Calculated properties

compound & case & method & remark & result \\
\hline
non-crystalline Si3N4 with 4.3 surface NH2 and 4.3 surface NH per square nanometer & reaction N-[C3H7Cl2Si]* + MoCl5 → N-MoCl4* + [C3H7Cl2Si]Cl at a full inhibitor layer of trichloro(propyl)silane (bound by Si(nPr)Cl3 + H* → SiC3H7Cl2* + HCl; 2.6 per nm²), less one molecule per cell,, at a gas pressure of 10 Pa, in a 1.16 nm² simulation cell & transition-state theory on HSE06-D3(BJ)//r2SCAN+rVV10 & not checked against measurements; from a constrained structure, not a true saddle; its edge-sharing tetrahedra may be unusually reactive; one patch of a glass that a learned potential made; the separated products may be too high; the slab has a lower form; with estimated vibrations & log10 of the net rate per site in s⁻¹ at 250 °C, ignoring competing reactions -18.6; log10 of the net rate per site in s⁻¹ at 400 °C, ignoring competing reactions -14.9; log10 of the net rate per site in s⁻¹ at 550 °C, ignoring competing reactions -12.5 \\
bare W(110) & reaction [C4H3N]H* + MoCl5 → [C4H3N]MoCl4* + HCl at a full inhibitor layer of pyrrole (bound by pyrrole → C4H4N* + ½ H2; 4.7 per nm²), 1.48 nm² cell, gas at 10 Pa & transition-state theory on r2SCAN+rVV10 & not checked against measurements; each molecule is taken to wait as the bound ion; from a constrained structure, not a true saddle; the adsorbed precursor is ionized, so this holds only at about one per cell; the separated products may be too high; with estimated vibrations & log10 of the net rate per site in s⁻¹ at 250 °C, ignoring competing reactions -0.9; log10 of the net rate per site in s⁻¹ at 400 °C, ignoring competing reactions 1.8; log10 of the net rate per site in s⁻¹ at 550 °C, ignoring competing reactions 3.4 \\
amorphous SiO2 with 4.1 OH per nm² & reaction O-[C3H9Si]* + Hf(OtBu)4 → O-Hf(OtBu)3* + [C3H9Si]OtBu (Hf(OtBu)4 = tetrakis(tert-butoxo)hafnium) at a full inhibitor layer of (dimethylamino)trimethylsilane (bound by SiMe3(NMe2) + H* → SiC3H9* + C2H7N; 2.8 per nm²), 1.45 nm² cell, gas at 10 Pa & transition-state theory on optB88-vdW//r2SCAN+rVV10 & not checked against measurements; one patch of a glass that a learned potential made; the slab has a lower form; with estimated vibrations & log10 of the net rate per site in s⁻¹ at 150 °C, ignoring competing reactions -29.0; log10 of the net rate per site in s⁻¹ at 250 °C, ignoring competing reactions -25.1; log10 of the net rate per site in s⁻¹ at 350 °C, ignoring competing reactions -22.4 \\
a-HfO2 (6.7 OH/nm²) & reaction HfCl4 → HfCl3* + Cl* at a full inhibitor layer of butylphosphonic acid (bound by BuPO3H2 + OH* → PC4H10O3* + H2O; 3.3 per nm²), less one molecule per cell,, at a gas pressure of 10 Pa, in a 1.19 nm² simulation cell & transition-state theory on HSE06-D3(BJ)//r2SCAN+rVV10 & not checked against measurements; an unconfirmed saddle; one patch of a glass that a learned potential made; the product can fall back, so it assumes a further step that takes 1 s; with estimated vibrations & log10 of the net rate per site in s⁻¹ at 150 °C, ignoring competing reactions 0.7; log10 of the net rate per site in s⁻¹ at 250 °C, ignoring competing reactions 0.7; log10 of the net rate per site in s⁻¹ at 350 °C, ignoring competing reactions 0.7 \\
bare Cu(111) slab & reaction Hthd → thd* + H* (by O-H scission; Hthd = 2,2,6,6-tetramethyl-3,5-heptanedione (enol)), at a gas pressure of 10 Pa, in a 1.48 nm² simulation cell & transition-state theory on rev-vdW-DF2//r2SCAN+rVV10 & this method missed its lab check on sticking probabilities; assumes that the H is carried off & log10 of the net rate per site in s⁻¹ at 150 °C, ignoring competing reactions -3.8; log10 of the net rate per site in s⁻¹ at 250 °C, ignoring competing reactions -3.1; log10 of the net rate per site in s⁻¹ at 350 °C, ignoring competing reactions -2.6; log10 of the net rate per site in s⁻¹ at 450 °C, ignoring competing reactions -2.2 \\
bare Ru(0001) & reaction MoCl5 → MoCl4* + Cl* at a full inhibitor layer of (dimethylamino)trimethylsilane (bound by SiMe3(NMe2) → SiC5H14N* + ½ H2; 1.9 per nm²), 1.57 nm² cell, gas at 10 Pa & transition-state theory on r2SCAN+rVV10 & not checked against measurements; the inhibitors move aside, over an unknown barrier; the product can fall back, so it assumes a further step that takes 1 s; with estimated vibrations & log10 of the net rate per site in s⁻¹ at 250 °C, ignoring competing reactions 3.3; log10 of the net rate per site in s⁻¹ at 400 °C, ignoring competing reactions 2.7; log10 of the net rate per site in s⁻¹ at 550 °C, ignoring competing reactions 2.3 \\
a-Al2O3 (7.2 OH/nm²) & reaction Mo(MeCp)(CO)2(NO) → Mo(MeCp)(CO)(NO)* + CO (Mo(MeCp)(CO)2(NO) = dicarbonyl(methylcyclopentadienyl)(nitrosyl)molybdenum), at a gas pressure of 10 Pa, in a 1.11 nm² simulation cell & transition-state theory on optB88-vdW//r2SCAN+rVV10 & r2SCAN+rVV10 missed its lab check on sticking probabilities; one patch of a glass that a learned potential made; the slab has a lower form & log10 of the net rate per site in s⁻¹ at 150 °C, ignoring competing reactions -3.9; log10 of the net rate per site in s⁻¹ at 250 °C, ignoring competing reactions -3.6; log10 of the net rate per site in s⁻¹ at 350 °C, ignoring competing reactions -3.4; log10 of the net rate per site in s⁻¹ at 450 °C, ignoring competing reactions -3.3 \\